DFT results

[DFT (r2SCAN)] CeYSeS (R3m): product of resistivity and electron mean free path along the least favourable axis = 33.6 ×10⁻¹⁶ Ω m², transport spin polarisation = -41 %
[DFT (r2SCAN)] Ca4SiBi (C2/c): product of resistivity and electron mean free path along the least favourable axis = 538 ×10⁻¹⁶ Ω m², transport spin polarisation = -10 %